Simulation summary

Task: estimate the PBEsol result for ordered Si0.5Ge0.25Sn0.25 in P3m1, trigonal (-2% biaxial strain in the (10-10) plane).
Answer: theoretical bandgap energy 0.0 eV

Task: estimate the GW (G₀W₀@PBEsol) result for PbGe2S6 in Fdd2 (remark: doubtful: the result may owe much to the strain of another method's geometry).
Answer: theoretical bandgap energy 1.3 eV

Task: estimate the HSE06 result for La2Zn3Ge in Pmm2, orthorhombic.
Answer: theoretical bandgap energy 0.0 eV

Task: estimate the HSE06 result for SiC (silicon carbide) in P-6m2, hexagonal (+0.5% uniaxial strain along [11-20]).
Answer: theoretical bandgap energy 2.6 eV
When unstrained SiC (phase not stated) is measured, the band gap is 2.3 eV (298 K, one of two polymorphs).

Task: estimate the BEEF-vdW result for ordered Cs0.5K0.5CuCdS2 in Cmm2, orthorhombic.
Answer: theoretical bandgap energy 1.9 eV

Q: What does DD-r²SCANH give for ordered Ga0.4Sc0.4Al0.2N in R3m, rhombohedral (at 12 GPa)?
A: The theoretical bandgap energy is 2.0 eV.

Task: estimate the GW (G₀W₀@HSE06) result for Rb2TeBr4I2 in C2/m, monoclinic.
Answer: theoretical bandgap energy 3.1 eV

Task: estimate the r2SCAN result for 2H-chromium disulfide (+5.4% shear strain between [11-20] and [0001]).
Answer: theoretical bandgap energy 0.8 eV